Calculated properties

## Ta5Pt3Si8 (Pm)
r2SCAN+rVV10 results
DOS within ~0.4 eV of EF: 0.357 states/eV per atom

## TiV3O8 (P2/m)
revTPSS results
net magnetization: 0.2 μB/atom